Simulation summary

compound & space group & method & remark & result & lab value \\
\hline
EuPtAl₂Ge & I4mm, tetragonal & r2SCAN & - & europium 5d occupation number per atom 1.8; Eu 5d-band center vs. EF (occupied states) -3.25 eV; europium 4f occupation number per atom 6.8; Eu 4f-band center vs. EF (occupied states) -0.37 eV; platinum 5d occupation number per atom 9.0; Pt 5d-band center vs. EF (occupied states) -4.15 eV & - \\
Na2MgNpSe4 & P2/m & r2SCAN & - & atomic volume 24.6 Å³ per atom & - \\
Nb₆BiSb & Pm3̄, cubic & r2SCAN & metallic, and in good metals electrons carry most of the heat & K/μ 2.19; longitudinal sound velocity vL 5.35 km/s; shear sound velocity 2.85 km/s; mean sound velocity vm 3.18 km/s; θD 357 K; κL,min 0.87 W m⁻¹ K⁻¹ & - \\
C₁₀H₈Cl₂I₂N₂Pt & C2/c, monoclinic & r2SCAN+rVV10 & - & carbon 2p occupation number per atom 2.8; barycentre of the filled part of the C 2p band referenced to the valence band edge Ev -5.61 eV; iodine 5p occupation number per atom 4.9; barycentre of the filled part of the I 5p band referenced to the valence band edge Ev -1.98 eV; chlorine 3p occupation number per atom 5.5; barycentre of the filled part of the Cl 3p band referenced to the valence band edge Ev -2.38 eV & - \\
Ca₂MgNi₄Sb₃ & P4̄m2, tetragonal & r2SCAN & - & average atomic basin volume of calcium from Bader analysis 14.1 Å³; average atomic basin volume of magnesium from Bader analysis 6.8 Å³; average atomic basin volume of nickel from Bader analysis 18.5 Å³; average atomic basin volume of antimony from Bader analysis 27.4 Å³ & - \\
In3Bi & P4/mmm & r2SCAN+rVV10 & - & density of states at the Fermi level with spin-orbit coupling 0.55 per eV per atom & - \\
YMg₄Au₂ & P4₂/mnm, tetragonal & r2SCAN & - & real dielectric function ε1(633 nm) -17; ε″(633 nm) 14 & - \\
LiTlUBr₆ & P3̄1c, trigonal & r2SCAN+U & - & formation energy from the elements -1.51 eV atom⁻¹ & - \\
Sr₂Pd₄AgBi₃ & P4̄m2, tetragonal & r2SCAN+rVV10 & - & ωp 3.99 eV; Fermi velocity vF (rms) 5.72 ×10⁵ m/s; resistivity–mean free path product (ρλ) 18.6 ×10⁻¹⁶ Ω m²; smallest principal plasma frequency 2.79 eV; maximum plasma frequency 4.47 eV; ρλ product along the best axis 15.1 ×10⁻¹⁶ Ω m² & - \\
Mg₇Ga & P6̄m2, hexagonal & r2SCAN & - & reflectivity (450 nm) 89 %; reflectivity (550 nm) 88 %; reflectivity (633 nm) 88 %; reflectivity (650 nm) 88 % & - \\
AgNi₂VS₄ & P4̄2m, tetragonal & r2SCAN & - & formation energy from the elements -0.64 eV atom⁻¹ & - \\
C₉H₃Cl₃N₄O₅ & P2₁, monoclinic & r2SCAN+rVV10 & - & formation energy from the elements -0.08 eV atom⁻¹ & - \\
Ba3SrPt & C2/m & r2SCAN+rVV10 & - & average Ba Bader charge 0.68 e; average Sr Bader charge 0.03 e; average Pt Bader charge -2.06 e & - \\
Sc6SbAs5 & C2/m & r2SCAN & - & average Sc Bader charge 1.66 e; average Sb Bader charge -1.49 e; average As Bader charge -1.69 e & - \\
zeolite Li-ABW (LiAlSiO₄·H₂O) & - & HSE06 & - & calculated energy gap 6.69 eV & - \\
Ac₃Pa₂N₅S₂ & I4/mmm, tetragonal & r2SCAN & - & average atomic basin volume of actinium from Bader analysis 24.0 Å³; average atomic basin volume of protactinium from Bader analysis 15.9 Å³; average atomic basin volume of nitrogen from Bader analysis 15.7 Å³; average atomic basin volume of sulfur from Bader analysis 29.6 Å³ & - \\
orthorhombic YMnO₃ & - & r2SCAN+U shifted to the HSE06 gap & - & index of refraction for a-polarized light (589 nm) 2.38; nb(589 nm) 2.27; refractive index along the c axis at 589 nm 2.49 & YMnO3 (hexagonal, P63cm): refractive index = 4 (far infrared, 15 to 50 cm-1, far-infrared transmission) \\
LaZn & Pnma, orthorhombic & r2SCAN & - & average atomic basin volume of lanthanum from Bader analysis 28.3 Å³; average atomic basin volume of zinc from Bader analysis 26.0 Å³ & - \\
Hf₆PtZn₅ & Immm, orthorhombic & r2SCAN & - & density of states at the Fermi level with spin-orbit coupling 0.65 per eV per atom; atomization energy per atom with SOC 4.39 eV atom⁻¹ & - \\
Hf2Pd3Pt & P4mm & r2SCAN & - & Hf–Pt nearest-neighbor distance 2.77 Å; Hf–Pd nearest-neighbor distance 2.78 Å; NN Pd–Pd separation 2.79 Å; Pd–Pt nearest-neighbor distance 2.82 Å & - \\
Li2CrCl4 & C2/m & r2SCAN+U & - & K/μ 1.61; longitudinal sound velocity vL 4.22 km/s; shear sound velocity 2.46 km/s; mean sound velocity vm 2.73 km/s; θD 300 K; κL,min 0.69 W m⁻¹ K⁻¹ & - \\
KH₃PO₃F & P2₁/c, monoclinic & r2SCAN & - & elastic stiffness C11 33.7 GPa; elastic stiffness C12 8.8 GPa; elastic stiffness C13 12.8 GPa; elastic stiffness C22 19.3 GPa; elastic stiffness C23 13.7 GPa; elastic stiffness C33 21.7 GPa & - \\
Ti₄AuSiC₂ & P6̄m2, hexagonal & r2SCAN & - & titanium 3d occupation number per atom 2.8; Ti 3d-band center vs. EF (occupied states) -2.46 eV; gold 5d occupation number per atom 9.6; Au 5d-band center vs. EF (occupied states) -4.76 eV; silicon 3p occupation number per atom 2.9; Si 3p-band center vs. EF (occupied states) -3.16 eV & - \\
Cs2Gd6N2Te7 & C2/m & r2SCAN+rVV10 & - & E above hull 0.0 meV atom⁻¹; cohesive energy 4.93 eV atom⁻¹; density 6.26 g/cc; ΔEf with SOC -1.724 eV atom⁻¹ & - \\
Lu3CdN & Pm-3m & r2SCAN & - & CIELAB lightness L* 74; a* -5; b* value -2; C* value in CIELAB color space 5 & - \\
C₈H₁₀Cl₂N₆Zn & C2/c, monoclinic & r2SCAN+rVV10 & - & atomic volume 10.8 Å³ per atom & - \\
Li₃CmAs₂ & P3̄m1, trigonal & HSE06 & - & calculated energy gap 0.00 eV & - \\
BaNiRhSb₂ & I4̄m2, tetragonal & r2SCAN & - & reflectance trough wavelength 400 nm; R_min at the reflectivity dip 30 % & - \\
CaIrZn4 & Pmma & r2SCAN & - & reflectivity (450 nm) 48 %; reflectivity (550 nm) 64 %; reflectivity (633 nm) 65 %; reflectivity (650 nm) 66 % & - \\
K3Tl2AgCl6 & C2/m & r2SCAN+rVV10 shifted to the HSE06 gap & - & refractive index at 589 nm nearly normal to the ab plane 1.82; nb(589 nm) 1.84; 589 nm refractive index along an indicatrix axis inclined at 3° to a 1.84 & - \\
K₂Pt(CN)₆ & P3̄1m, trigonal & r2SCAN & - & average electron effective mass 9.70 m_e & - \\
K₃YAs₂S₈ & C2/c, monoclinic & r2SCAN+rVV10 & - & average atomic basin volume of potassium from Bader analysis 21.5 Å³; average atomic basin volume of yttrium from Bader analysis 14.7 Å³; average atomic basin volume of arsenic from Bader analysis 13.9 Å³; average atomic basin volume of sulfur from Bader analysis 32.6 Å³ & - \\